Computed values

| Formula | Symmetry | System | Method | Remark | Result |
|---|---|---|---|---|---|
| hexagonal GaAgSc | P-6m2 | - | PBEsol | - | bulk elastic modulus 96 GPa |
| sodalite-type Al6Sr4O12Te | - | - | HSE06 | - | cell parameter a 9.388 angstrom; density 3.339 g/cm3; average nearest-neighbour interatomic distance 1.946 angstrom |
| tetragonal In5P2As3 | I-4m2 | - | PBEsol | - | atomic volume 27.1 Å³/atom |
| orthorhombic Nb2TaN3 | Amm2 | - | optB88-vdW | - | calculated band-gap energy 0.00 eV |
| 1T-HfSe2 | - | [1-100], [11-20] shear strain component = +2.4% | r2SCAN+D3(BJ) | without LO-TO splitting | highest optical phonon frequency at Γ 223 cm^-1 |
| CsRbLi2I4 | Imm2 | - | AK13 | - | mean clamped-ion dielectric constant 2.572; long-wavelength index of refraction (isotropic average) 1.604 |
| trigonal VW2Se4Te2 | P3m1 | - | rVV10 | - | atomic volume 23.4 Å³/atom |
| Ta4Au | Fmmm | - | EAM (force field) | doubtful: it relaxed to a cell whose proportions differ from the given one's by over 8% | lowest q = 0 optical phonon frequency ν_opt (minus sign if imaginary) 29.81 cm^-1 |
| monoclinic In3Zn3AsP2Te3 | Cm | - | r2SCAN | - | CBM effective mass 0.07 m₀ |
| orthorhombic V2B3 | Cmcm | - | r2SCAN | - | maximum first-shell bond length around boron 1.757 angstrom |
| orthorhombic W5Ta | Cmmm | - | r2SCAN | - | lowest q = 0 optical phonon frequency ν_opt (minus sign if imaginary) 152.6 cm^-1 |
| CdIn2SiO6 | R3 | +2.25% biaxial strain in the (0001) plane, other dimensions held | r2SCAN | without LO-TO splitting | highest optical phonon frequency at Γ 662 cm^-1 |